[PBE0@PBE] rhombohedral YAlSe3 [No. 167]: calculated direct band gap = 2.240 eV
[GW (G0W0@PBE)] monoclinic GeZr2O6 [No. 5]: calculated direct band gap = 6.578 eV